Calculated properties

Crystal  Space group  Functional  Remark  ΔH_mix relative to CaGa2SiN4 (I-42m) and CaGa2SiP4 (I-42m) [meV atom⁻¹]
CaGa2SiP2N2  Fmm2  SevenNet-0 (machine-learned potential)  doubtful: the cell and its end members may not have kept one structure  111.0